{"formula": "FeCo3Ge", "sg": "Cmcm", "xc": "DFT (r2SCAN)", "iron electric field gradient (V_zz) [×10²¹ V/m²]": -1.56, "Fe-site field-gradient asymmetry parameter": 0.12, "germanium electric field gradient (V_zz) [×10²¹ V/m²]": 0.66, "Ge-site field-gradient asymmetry parameter": 0.67, "magnitude of C_Q(Ge) [MHz]": 3.15, "Ge NQR frequency ν_NQR (highest line) [MHz]": 0.505}
{"formula": "Sr2PdMoO6", "sg": "C2/m", "xc": "DFT (r2SCAN)", "strontium electric field gradient (V_zz) [×10²¹ V/m²]": -6.75, "Sr-site field-gradient asymmetry parameter": 0.41, "magnitude of C_Q(Sr) [MHz]": 49.8, "Sr NQR frequency ν_NQR (highest line) [MHz]": 8.18, "molybdenum electric field gradient (V_zz) [×10²¹ V/m²]": -13.5, "Mo-site field-gradient asymmetry parameter": 0.12}
{"formula": "Y8MgS4", "sg": "I4/m", "xc": "r²SCAN+rVV10", "C16 [GPa]": 10.2}
{"formula": "La₂Pt₅Cu₅", "sg": "Pmmm, orthorhombic", "xc": "DFT (r2SCAN)", "D(E_F) with spin-orbit interaction [per eV per atom]": 0.43, "E_coh with spin-orbit coupling [eV/atom]": 5.08}
{"formula": "Ta3Ru4Ga", "sg": "P4/mmm", "xc": "DFT (r2SCAN)", "ρ × λ (worst axis) [×10⁻¹⁶ Ω m²]": 12.5}
{"formula": "HfRh", "sg": "Pnma, orthorhombic", "xc": "DFT (r2SCAN)", "Hf 5d projected DOS at the Fermi level (states/eV per Hf atom)": 0.42, "Rh 4d projected DOS at the Fermi level (states/eV per Rh atom)": 0.15}
{"formula": "BaFe₂F₇", "sg": "P2₁/c, monoclinic", "xc": "r²SCAN+U", "ΔH_f [eV/atom]": -3.11}
{"formula": "YMnAl₅", "sg": "P4/mmm, tetragonal", "xc": "DFT (r2SCAN)", "largest spin magnetic moment in an atom-centered sphere [μ_B]": 2.66}
{"formula": "MgIrPtAl", "sg": "F4̄3m, cubic", "xc": "DFT (r2SCAN)", "average volume of magnesium atoms by Bader partitioning [Å³]": 4.6, "average volume of iridium atoms by Bader partitioning [Å³]": 24.1, "average volume of platinum atoms by Bader partitioning [Å³]": 23.3, "average volume of aluminum atoms by Bader partitioning [Å³]": 4.9}
{"formula": "EuAu₂Ge₂", "sg": "I4/mmm, tetragonal", "xc": "DFT (r2SCAN)", "per-atom electron population of the occupied Eu(5d) states": 1.7, "occupied Eu 5d band center relative to the Fermi level [eV]": -3.50, "per-atom electron population of the occupied Eu(4f) states": 6.8, "occupied Eu 4f band center relative to the Fermi level [eV]": -0.36, "per-atom electron population of the occupied Au(5d) states": 9.6, "occupied Au 5d band center relative to the Fermi level [eV]": -5.09}
{"formula": "TlSn2Te3", "sg": "Immm", "xc": "r²SCAN+rVV10", "volume [Å3/atom]": 31.8}
{"formula": "Y₄RuCu₂Zn", "sg": "R3̄m, rhombohedral", "xc": "DFT (r2SCAN)", "ruthenium electric field gradient (V_zz) [×10²¹ V/m²]": 2.15, "Ru-site field-gradient asymmetry parameter": 0.00, "magnitude of C_Q(Ru) [MHz]": 23.9, "Ru NQR frequency ν_NQR (highest line) [MHz]": 7.17, "copper electric field gradient (V_zz) [×10²¹ V/m²]": -0.24, "Cu-site field-gradient asymmetry parameter": 0.00}